## low-density a-InGaZnO4 model with ρ = 5.53 g·cm⁻³, O atom (neighbours Ga at 1.87 Å (which has 5 O), Zn at 1.92 Å (5 O), Ga at 1.93 Å (5 O)), defect-free quenched configuration #2, spectral broadening 1 eV, measured ZnO peak used as the energy calibration standard
LAK with a full core hole on r²SCAN geometries results
remark: not checked against measurements; a learned potential made the glass
cross section at the 1st of 3 maxima in the O K-edge NEXAFS spectrum: 0.98 Mb
σ_peak (O K-edge, 2nd of 3 peaks): 1.00 Mb
maximum cross-section of the 3rd of 3 peaks in the O K-edge absorption spectrum: 0.36 Mb